DFT results

Zr4Mo2BN (space group P-3m1) by PBE → density 7.336 g/cm³, mean distance to the nearest neighbour 2.477 Å, lattice constant a 3.246 Å, lattice constant c 14.43 Å, mean distance from the B site to its 6 nearest neighbours 2.390 Å
Ge2N4Si (space group Cc, no. 9), -3% strain along [010], no Poisson relaxation by r²SCAN → mean electron mass 0.33 m_e
Li2Mg2NP (space group R3m, no. 160) by PBE → mean electron mass 0.19 m_e
OPb, sheet by SCAN → electron affinity 1.96 eV
InGaPAs (space group I212121) by SevenNet-0 (machine-learned potential) → volume 24.8 Å³/atom
Cd2CuMn (space group P4/mmm, no. 123), biaxially strained by -2.4% in the (001) plane by PBE → strain normal to the (001) plane 4.588 %
Ba2MnFeO6 (space group P4/mmm) by PBEsol → density 6.793 g/cm³, mean distance to the nearest neighbour 2.103 Å, lattice constant a 3.889 Å, lattice constant c 7.781 Å, mean distance from the Fe site to its 6 nearest neighbours 1.942 Å
SSe3V2 (space group P-3m1, no. 164) by HSE06 → largest spin moment on one atom 1.128 μB
orthorhombic GeMgN2 by PBE → longest distance from Ge to its first shell of neighbours 1.893 Å
SrAg2Hg (space group Cmcm) by PBE → density of states within about 0.2 eV of the Fermi level 0.407 states/eV per atom
AsIn8N7 (space group Cm, no. 8) by revPBE+D3(BJ) → density of states within about 0.4 eV of the Fermi level 0.057 states/eV per atom
HfPdGe (space group P4/nmm) by PBE → calculated band gap 0.00 eV